DFT results

[PBEsol] single Cu adatom on Ta(110) with 0.25 ML Pt substituted into the top layer (remark: the same calculation in r2SCAN+rVV10 missed its lab check on metal adatoms; the added element's arrangement is assumed): atomic adsorption energy with respect to the isolated atom (negative means binding) = -3.815 eV
[ωB97M-V//ωB97X-D3(BJ)] ionizing electron–Ga(CF3)2 collision in the gas phase that yields the Ga(CF3) cation, a neutral CF3 fragment and 2 free electrons (remark: not checked against measurements): thermochemical threshold at 0 K = 9.65 eV
[HSE06 ΔSCF] SiO2 on 4H-SiC(1-100), C atom (bonded to 1 O at 1.47 Å and 3 Si at 1.87 to 1.90 Å; 1.1 Å into the 4H-SiC from the interface) in a stack (remark: atoms' shifts narrowly missed their lab check; one small model of the interface): C 1s binding energy shift relative to the average inside the 4H-SiC = 1.49 eV
[PBE0-D3(BJ)//ωB97X-D3(BJ)] Br atom elimination from CF2Br upon gas-phase electron capture to leave the CF2⁻ anion (remark: not checked against measurements): thermochemical threshold at 0 K = 1.41 eV
[r²SCAN] Co solute atom at the [1-10]-axis Σ11 symmetric tilt CSL boundary on the (113) plane of fcc Ir, Γ = 1/0.86 atoms/nm² (remark: only its sign was checked against measurements; may not be fully relaxed): change in Griffith work of interfacial separation per solute atom (Rice-Wang, negative if embrittling), solute at the energetically preferred site on either fracture surface = -0.24 eV, change in work of separation per area, solute in the most favourable surface site on either side of the fracture = -0.04 J/m^2
[r²SCAN+rVV10//rev-vdW-DF2] AlH(CH3)2* → AlH(CH3)* + CH3* on the Al/Sc-terminated Al3Sc(111) surface with 16.4 preadsorbed Al atoms/nm², lateral cell area: 1.16 nm² (remark: this method puts whole depositions too far uphill; the surface itself rearranges; the layer rearranges into a lower form than its reference; an adsorbed state may be short-lived): reaction energy at infinite separation of the adsorbed species = 0.24 eV
[PBE0-D3(BJ) on r²SCAN+rVV10 geometries] fluorinated silica glass (SiOF) at 7 at.% F (simulated as Si36F8O68), reaction Si-F + H2 → Si-H + HF of one molecule with one Si-F bond, single representative bond, r = 1.58 Å, attacked Si: r(Si-F) = 1.58 Å, r(Si-O) = 1.61/1.61/1.61 Å, leaving F: bound to 1 Si (remark: barely checked against measurements; the glass is a bond-switching model; probably about 0.2 eV too low, to judge by coupled cluster on molecules): transition-state energy relative to the gas-phase molecule and pristine glass = 2.58 eV, activation energy relative to the molecule's lowest-energy state next to the bond = 2.71 eV
[r²SCAN] amorphous InGaZnO_x (In/Ga/Zn molar ratio 1/4/1), O atom (bonded to 1 In and 2 Ga; 3.27 Å from the defect) at an O vacancy holding two H (charge +2; as one H on metal and a hydroxyl; the missing O was bonded to 1 In and 2 Ga; nearest metals Ga at 1.6 Å, Ga at 2.0 Å, In at 2.6 Å, Ga at 3.2 Å and Ga at 3.3 Å) (remark: such values missed their lab check; a learned potential made the glass): nuclear quadrupole coupling constant C_Q of ¹⁷O = 4.93 MHz, η_Q = 0.76
[HSE06 on r²SCAN geometries] In-Ga-O in the amorphous phase (In:Ga at. ratio 2:1), O atom (bonded to 1 In and 2 Ga; 3.65 Å from the defect) at interstitial H (charge +1; as a hydroxyl; nearest metals In at 2.5 Å, In at 2.6 Å, Ga at 2.6 Å, In at 2.6 Å and In at 2.7 Å) (remark: such values missed their lab check; a learned potential made the glass): nuclear quadrupole coupling constant C_Q of ¹⁷O = 5.09 MHz
[PBEsol] Pca21-phase Hf0.5Zr0.5O2 doped with 3.12% La and 3.12% Sc (cation-site basis) and containing 1.56% compensating O vacancies (O-site basis), mechanically free, single SQS configuration Hf15Zr15LaScO63, uniform polarization flip, spacer layers turn polar and polar layers turn into spacers (remark: the same calculation in r2SCAN+rVV10 missed its lab check; another path to the same state is lower; real films switch at far lower fields): forward intrinsic coercive field (maximum-slope estimate from the switching path) = 16.2 MV/cm, backward intrinsic coercive field (maximum-slope estimate from the switching path) = 13.5 MV/cm
[transition-state theory on optB88-vdW//r²SCAN+rVV10] H-terminated Si0.5Ge0.5(100)-(2×1) (one H per dimer atom), reaction SiH4 → SiH3* + H* (opening one of the surface's Si-Ge bonds), 1.22 nm² surface unit cell, gas-phase pressure of 10 Pa (remark: r2SCAN+rVV10 missed its lab check on sticking probabilities; one random arrangement of the alloy; with estimated vibrations): log10(net TOF / s⁻¹) at 150 °C, without competing reactions = -17.6, log10(net TOF / s⁻¹) at 250 °C, without competing reactions = -13.7, log10(net TOF / s⁻¹) at 350 °C, without competing reactions = -11.0, log10(net TOF / s⁻¹) at 450 °C, without competing reactions = -9.4
[LAK ΔSCF on r²SCAN geometries] TiN(001)/ZrO2(010)/TiN(001) heterostructure with ZrO2 in the monoclinic phase, Zr atom (bonded to 7 O at 2.01 to 2.79 Å and 1 N at 2.64 Å; 2.7 Å into the monoclinic ZrO2(010) from the electrode's outer plane) in a stack (remark: atoms' shifts narrowly missed their lab check; one small model of the interface; the stack has a lower, rebuilt form; the stack's own moments are left out; a final state screened by an electron from the metal, up to 1 eV under the poorly screened one; the oxide's binding energies are probably too high): Fermi-referenced Zr 3d binding energy of the solid minus the vacuum-referenced value for ZrF4 gas = -8.48 eV